First-principles data

Within DD-PBE0 on HSE06 geometries, Sn on Ga's site next to a vacancy of Ga in zinc-blende GaAs (F-43m) (charge 0, spin 1, about Cs symmetry, nucleus: As with 4 Ga at 2.45 to 2.47 Å, 7.87 Å from the atom with the most spin, mean of 2 alike) (remark: probably depends on the cell's size) is found to have an eQV_zz/h at the ⁷⁵As nucleus of 14.2 MHz and a spin density integrated over the atom's Voronoi cell of 0.041 electrons.